ordered In$_{0.75}$Ga$_{0.25}$Se$_{0.75}$S$_{0.25}$ (P3m1, trigonal), N-for-S substitution ($\mathrm{N_{S}}$), under -3% of biaxial strain in the (0001) plane (on the ordered crystal's own axes), 1 in 4 / PBE+D3(BJ) (remark: doubtful: the moment doesn't fit the electron count, so bands are partly filled on this k-mesh) / net spin magnetization integrated over the cell 0.556 Bohr magnetons / highest spin magnetic moment among all atomic sites 0.171 Bohr magnetons
beta-BeO, Ga-for-Be substitution ($\mathrm{Ga_{Be}}$), 1 in 16 / revTPSS / net spin magnetization integrated over the cell 0.969 Bohr magnetons / highest spin magnetic moment among all atomic sites 0.296 Bohr magnetons
ordered Sn$_{0.75}$Ge$_{0.25}$O$_2$ (Cmmm, orthorhombic), neutral Sn vacancy defect ($\mathrm{v_{Sn}}$) (site 1 of 2), 24-atom cell / r²SCAN / net spin magnetization integrated over the cell 4 Bohr magnetons / highest spin magnetic moment among all atomic sites 0.607 Bohr magnetons
chalcopyrite LiInS$_2$, Sb-for-S substitution ($\mathrm{Sb_{S}}$), 25% Sb / r2SCAN+D3(BJ) / net spin magnetization integrated over the cell 1 Bohr magnetons / highest spin magnetic moment among all atomic sites 0.311 Bohr magnetons